| crystal | system | method | remark | result |
|---|---|---|---|---|
| NH2/H-terminated AlN(10-10) (one NH2 on each surface Al, one H on each surface N) | band of the Al-N stretch of NH2 bonded to Al (mixed with the motion of the slab's own bonds; 2 modes per cell) at the reacting site before the step N-H* + HfCl4 → N-HfCl3* + HCl, 0.9 nm² cell | rev-vdW-DF2 | - | intensity-weighted average harmonic wavenumber 694 cm-1 |
| beta-gallium(III) oxide | O_i-H_i complex, charge -1, C1 but nearly Cs symmetry, local vibrational mode: the 2nd highest of 5, a bend or wag of H across its bond to O | HSE06 at r²SCAN's lattice | - | harm. freq. 1141 cm-1 |
| pristine Si(001)(2×1) | band of the Si-H stretch of SiH2 bonded to C and Si (2 modes per cell) at the reacting site after the step SiH3CH3(g) → SiH2CH3* + H* (at the two atoms of one dimer (bare Si and bare Si)), 2.4 nm² cell | rev-vdW-DF2 | the product may have lower forms | intensity-weighted average harmonic wavenumber 2104 cm-1 |
| gaseous SeO2F⁻ | singlet, anion of: fluorodioxoselenium | ωB97X-D3(BJ) | - | harm. freq. (mode 1/6, ascending) 275 cm-1; harm. freq. (mode 2/6, ascending) 308 cm-1; harm. freq. (mode 3/6, ascending) 408 cm-1; harm. freq. (mode 4/6, ascending) 496 cm-1; harm. freq. (mode 5/6, ascending) 965 cm-1; harm. freq. (mode 6/6, ascending) 970 cm-1 |